Simulation summary

compound, symmetry, system, theory, remark, result
LaZrNbN3, "P21/m, no. 11", "(100) surface, 11.2 Å film", WC, -, "near-Fermi-level density of states (DOS, window half-width ≈ 0.2 eV) 0.397 states/eV per atom"
Nb3W4Mo, "P4mm, no. 99", "(110) surface, 4.5 Å film", HSE06, -, "near-Fermi-level density of states (DOS, window half-width ≈ 0.2 eV) 0.991 states/eV per atom"
Fe2Ge, -, "(10-10) slab, about 11 Å thick", PBEsol, -, "near-Fermi-level density of states (DOS, window half-width ≈ 0.2 eV) 0.807 states/eV per atom; spin polarization around the Fermi energy -56.97 %; maximum local spin moment 2.542 μB"
SrCu3, "R-3m, no. 166", "(11-20) surface, 6.2 Å film", vdW-DF-cx, -, "near-Fermi-level density of states (DOS, window half-width ≈ 0.2 eV) 0.386 states/eV per atom"
Zr3Sn, -, "(001) slab, about 10 Å thick, with Al for the outermost Sn", PBEsol, -, "near-Fermi-level density of states (DOS, window half-width ≈ 0.2 eV) 1.343 states/eV per atom"
NiPt, -, "(001) slab, about 8 Å thick, with Ru for the outermost Ni", LDA, doubtful, "near-Fermi-level density of states (DOS, window half-width ≈ 0.2 eV) 1.912 states/eV per atom"
Y5RhPd4, "P4/mmm, no. 123", "(101) surface, 10.1 Å film", HSE06, -, "near-Fermi-level density of states (DOS, window half-width ≈ 0.2 eV) 0.425 states/eV per atom"
ScZr2Fe, -, "(001) slab, about 8 Å thick (on the ordered crystal's own axes), with Ru for the outermost Fe", r²SCAN, -, "near-Fermi-level density of states (DOS, window half-width ≈ 0.2 eV) 1.243 states/eV per atom"